Simulation summary

Calculations on CdGaSbSe [R3m, rhombohedral] with PBEsol yield a bulk modulus of 52 GPa.